{"formula": "surface reaction CF₃C(O)CC(CF₃)O* → CF₂C(O)CC(CF₃)O* + F* over η2-CuAl(001) (Al/Cu termination, b < c < a setting)", "xc": "rev-vdW-DF2", "remark": "not checked against measurements", "Δ_rE for separately adsorbed species [eV]": -1.92}
{"formula": "Cu", "sg": "Fm3̄m", "case": "pair of substitutional Mn and F atoms on the Cu sublattice, periodic simulation cell of 108 sites", "xc": "DFT (r2SCAN)", "remark": "this method missed its lab check on indium's pairs in Cu and Ag", "binding energy E_b in the most energetically favorable arrangement identified (positive values indicate attraction) [eV]": 0.316}
{"formula": "α-cristobalite SiO₂(101) slab with 4.9 single Si–OH groups per square nanometer of surface", "case": "reaction O-AlH2(NMe3)* + H2O → O-AlH(OH)(NMe3)* + H2 (co-reactant's ligand exchange; following O-H* + AlH3(NMe3) → O-AlH2(NMe3)* + H2; the grafted Al is bonded to one O of the surface), cell area 1.63 nm²", "xc": "r2SCAN+rVV10", "remark": "this method missed its lab check on barriers; a higher saddle may lie on the way", "forward barrier from the adsorbed state [eV]": 0.45, "ΔE‡ relative to separated reactants [eV]": -0.34, "reverse barrier from the adsorbed products [eV]": 1.32}
{"formula": "amorphous Ga-Zn oxide (Ga:Zn = 5:1)", "case": "O atom (bonded to 2 Ga and 1 Zn; 2.58 Å from the defect) at an O vacancy (charge 0; the missing O was bonded to 3 Ga; nearest metals Ga at 1.4 Å, Ga at 1.6 Å, Ga at 2.0 Å, Ga at 2.8 Å and Zn at 3.1 Å)", "xc": "DFT (r2SCAN)", "remark": "not checked against measurements; a learned potential made the glass; with the core hole its sign may differ", "initial-state chemical shift of the O 1s binding energy from its mean in the defect-free film [eV]": -0.49, "initial-state O 1s core-level binding energy shift relative to the same atom in the defect-free structure [eV]": 0.11}
{"formula": "migration of the complex of substitutional Ag and a vacancy on Al sites along the Σ3 (112) symmetric tilt grain boundary about [11̄0] in CsCl-structured IrAl", "xc": "DFT-PBEsol", "remark": "not checked against measurements", "defect segregation energy, E_seg, from the IrAl bulk to the boundary (negative for attraction) [eV]": -0.24}
{"formula": "vacant O site in amorphous In–Ga–Sn oxide (In:Ga:Sn = 4:1:1)", "case": "site-averaged value", "xc": "hybrid DFT (HSE06)", "remark": "a learned potential made the glass; not checked against measurements", "lowest single-hop vacancy migration barrier, charge +2 [eV]": 0.72}
{"formula": "the aqueous reaction NH2OH + GeH(OH)(GeH3)2 → GeH(OH)(GeH3)(ONH2) + GeH4", "case": "undissociated molecules at 1 mol/L in pure water, no explicit solvent", "xc": "ωB97M-V/SMD//B3LYP-D4", "remark": "checked against only a few measurements", "reaction free energy at 25 °C [kJ/mol]": -9.7, "E_el(products) − E_el(reactants) [kJ/mol]": -5.0}
{"formula": "α-Ga2O3 (R-3c) with Ta on 3.12% of the Ga sites (1.3×10²¹ cm⁻³)", "case": "periodic array of neutral dopants, at the undoped r2SCAN lattice, site symmetry 1, no spin-orbit coupling", "xc": "LAK on r2SCAN geometries", "remark": "not checked against measurements; another form is close in energy, and other methods may prefer it", "average energy of the third-lowest majority-spin Ta-d-derived state in the conduction band, referenced to the valence band maximum [eV]": 5.26, "bottom of the third-lowest majority-spin Ta d level in the conduction band (above the valence band edge) [eV]": 5.19, "top of the third-lowest majority-spin Ta d level in the conduction band (above the valence band edge) [eV]": 5.32, "fractional occupation of the third-lowest majority-channel Ta d state in the conduction band [%]": 0.0, "share on Ta of the third-lowest majority-spin Ta d level in the conduction band [%]": 75}